With PET-OMat-S (machine-learned potential), we obtain for the (100) surface of InAl4As3Sb2 (space group C2) (4.7 Å film) a surface energy of 0.97 J/m2.

Calculations on InLaPt4 (space group F-43m, cubic) with BEEF-vdW yield an average DOS within approximately ±0.4 eV of the Fermi level of 0.452 states/eV per atom.

With TASK, we obtain for Pd2Pt5Zn (space group Pbam, orthorhombic) an average DOS within approximately ±0.4 eV of the Fermi level of 1.000 states/eV per atom.

With rev-vdW-DF2, we obtain for Au_In in InTi3 (space group Pm-3m, cubic) (1/8 substitution) an average DOS within approximately ±0.4 eV of the Fermi level of 1.328 states/eV per atom.

With r2SCAN, we obtain for the (100) surface of SrSeO3 (space group P21/m) (8.4 Å film) a surface energy of 0.67 J/m2.

Calculations on Zr substituting for Pt in L12 TiPt3 (space group Pm-3m) (16.7% Zr) with optB88-vdW yield an average DOS within approximately ±0.4 eV of the Fermi level of 0.788 states/eV per atom.

With HISS, we obtain for Ba3NiO6Zn2 (space group C2, monoclinic) an isotropic aggregate VP of 5.069 km s⁻¹, a transverse acoustic velocity vT in polycrystalline form of 2.590 km s⁻¹ and a θD from the mean sound velocity of 338.8 K.

With PBEsol, we obtain for P_S (next to 2 Cd and 2 Mg) in Cd3Mg3S2Te4 (space group P1, triclinic) (1/6 substitution) a total magnetic moment per cell of 0.982 Bohr magnetons and a largest on-site spin moment of 0.298 Bohr magnetons.

Calculations on Ga8RuU2 (space group P4/mmm, tetragonal) with r2SCAN (remark: not the ground state) yield an average DOS within approximately ±0.4 eV of the Fermi level of 0.545 states/eV per atom, a spin polarisation near the Fermi level of 19.32 % and a largest on-site spin moment of 2.185 Bohr magnetons.

With PET-OMAD-S (machine-learned potential), we obtain for HfMgPtZn (space group F-43m, cubic) a lowest zone-centre optic mode frequency (negative when imaginary) of 92.64 cm^-1.

Calculations on Au9Sn(010) (space group C2/m, monoclinic) (4.2 Å slab) with r2SCAN yield an average DOS within approximately ±0.2 eV of the Fermi level of 0.360 states/eV per atom.

With vdW-DF2, we obtain for V_Ge^0 in GePd7 (space group Fm-3m, cubic) (32-atom supercell) an average DOS within approximately ±0.4 eV of the Fermi level of 1.411 states/eV per atom.

Calculations on BiIn2Te(001) (space group Cmcm, orthorhombic) (12.3 Å slab) with r2SCAN yield an E_vac − E_VBM of 4.19 eV.

With r2SCAN, we obtain for Ga_As^0 (site 7 of 8) in ordered Ga0.25Al0.75As (space group P3m1, trigonal) (64-atom supercell) (remark: doubtful) a total magnetic moment per cell of 0.208 Bohr magnetons and a largest on-site spin moment of 0.035 Bohr magnetons.

Calculations on the (11-20) surface of Ba2Pt2Al (space group R-3m) (4.4 Å film) with PBEsol yield a surface energy of 0.69 J/m2.

Calculations on AlPdPt (space group Pnma, orthorhombic) with PBEsol yield an average DOS within approximately ±0.4 eV of the Fermi level of 0.339 states/eV per atom.

Calculations on the (100) surface of LaZrSi (space group P4/nmm) (8.5 Å film) with HSE06 yield an average DOS within approximately ±0.2 eV of the Fermi level of 0.605 states/eV per atom.

Calculations on Ni_Mg^0 in CuMgNiSc (space group F-43m, cubic) (32-atom supercell) with PBEsol yield an average DOS within approximately ±0.4 eV of the Fermi level of 0.677 states/eV per atom.

Calculations on a neutral Ba vacancy (7-fold site) in Ba2CdBi2 (space group Cmc21) (30-atom cell, from the pure elements) with HSE06 (remark: doubtful: it includes the strain energy of another functional's geometry) yield an E_f of 4.16 eV.

Calculations on platinum dibismuthide (space group P-3m1, trigonal) with r2SCAN yield an a of 4.134 Å and a length of lattice vector c of 5.569 Å.

With r2SCAN, we obtain for CaCu3Ge3O12Si (space group R-3, rhombohedral) (remark: doubtful) a CBM effective mass of 5.16 m₀.

Calculations on a (100) slab of IrSi2Y2 (slab thickness of about 13 Å, surface indexed in the ordered cell) with PBEsol yield an average DOS within approximately ±0.2 eV of the Fermi level of 0.635 states/eV per atom.

With EAM (force field), we obtain for AuPd2Zr2 (space group Cmcm, orthorhombic) an incompressibility of 148 GPa.

With PBEsol, we obtain for CaGa2PtRh(100) (space group P4/nmm, tetragonal) (4.2 Å slab) a surface energy of 1.31 J/m2.

Calculations on ordered PtSe0.5S1.5 (space group P-3m1, trigonal) with PET-OMat-S (machine-learned potential) (remark: doubtful: it includes the strain energy of another functional's geometry) yield a formation enthalpy of -0.37 eV/atom.

With r2SCAN, we obtain for Mn substituting for Fe in FeNiZn2 (space group P4mm) (1 in 8) an average DOS within approximately ±0.4 eV of the Fermi level of 0.456 states/eV per atom, a spin polarisation near the Fermi level of -36.34 %, a total magnetic moment per cell of 27.13 Bohr magnetons and a largest on-site spin moment of 3.679 Bohr magnetons.

Calculations on V_Cu^0 in CuNi3Ti2 (space group P-3m1, trigonal) (36-atom supercell) with r2SCAN yield an average outward displacement of the defect's nearest neighbors of -0.001 Å and a maximum atomic displacement in the host lattice of 0.325 Å.

Calculations on N substituting for O (6-fold site) in Ac2O3 (space group P-3m1) (1 in 27) with MS1 yield a total magnetic moment per cell of 0.998 Bohr magnetons and a largest on-site spin moment of 0.539 Bohr magnetons.

With vdW-DF, we obtain for MoNbS3Se (space group P1, triclinic) an average DOS within approximately ±0.4 eV of the Fermi level of 0.528 states/eV per atom.

Calculations on ordered K0.5Na0.5TlO (space group Cm, monoclinic) with PBEsol yield an orientationally averaged effective hole mass (harmonic average) of 1.459 m₀, a VRH shear modulus G of 12.53 GPa, an isotropic Young's modulus in the Voigt–Reuss–Hill (VRH) scheme of 31.79 GPa, a VRH Poisson's ratio of 0.268 and an isotropic aggregate VP of 2.473 km s⁻¹.

With r2SCAN, we obtain for Mo_Cr in Au2CrPd3 (space group C2/m, monoclinic) (1/6 substitution) (remark: not the ground state; doubtful) an average DOS within approximately ±0.4 eV of the Fermi level of 0.681 states/eV per atom, a spin polarisation near the Fermi level of 30.55 %, a total magnetic moment per cell of 17.44 Bohr magnetons and a largest on-site spin moment of 3.475 Bohr magnetons.

With PBEsol, we obtain for C3Ta2Ti2 (space group C2/m, monoclinic) a θD from the mean sound velocity of 564.0 K.